Simulation summary

Compound & Space group & Functional & Remark & Result \\
\hline
Zr$_{2}$N$_{2}$O & C2/m & hybrid DFT (HSE06) & doubtful: it includes the strain energy of another functional's geometry & formation energy per atom -2.20 eV/atom \\
Sr2Rh3Sn & R-3m & rev-vdW-DF2 & - & formation energy per atom -0.48 eV/atom \\
Ni-Pt-Pd compound Ni$_{2}$PtPd & P4/mmm & hybrid DFT (HSE06) & - & density of states within about 0.2 eV of the Fermi energy 0.347 states/eV per atom; spin polarization around the Fermi energy -45.55 %; Voigt–Reuss–Hill shear modulus 53.37 GPa; Young's modulus (Voigt–Reuss–Hill average) 145.2 GPa; elastic stiffness constant C$_{11}$ 190.1 GPa; elastic stiffness constant C$_{12}$ 176.2 GPa \\
BaSrPt$_{2}$Ga$_{2}$Sn$_{4}$ & Amm2 & r2SCAN+rVV10 & - & atomic volume 24.3 Å³ per atom \\